We ran DFT-LDA on a Te-for-Si substitution (Te_Si) (site 1 of 2) in orthorhombic silica in P2_12_12_1 (1 in 8) (remark: doubtful: it includes the strain energy of another functional's geometry) and found that its substitution energy E_sub is 6.41 eV.